First-principles data

Formula & Symmetry & System & Method & Result & experimental value \\
\hline
SnO$_{2}$ & P3$_{1}$21 & - & DFT-PBEsol & electron band mass 0.32 m_0 & SnO2 (P42/mnm): electron mass = 0.3 m_e (density-of-states) \\
Au$_{2}$In$_{3}$Ag & R3m & - & DFT-PBEsol & density ρ 10.49 g/cm³; mean distance to the closest neighbouring atom 2.755 Å; lattice parameter a 4.556 Å; lattice parameter c 22.35 Å; ⟨d$_{NN}$⟩ (Ag site, 4-fold coordination) 2.817 Å & - \\
4H-SiC & P6$_{3}$mc & -0.75% equibiaxial strain in (0001) & GW (G0W0 from PBE) & calculated energy gap 3.01 eV & unstrained SiC (4H, P63mc): band gap = 3.2 eV (298 K) \\
Ba$_{2}$PbTiO$_{6}$ & P4mm & - & DFT-PBE & average volume per atom 14.9 Å³/atom & - \\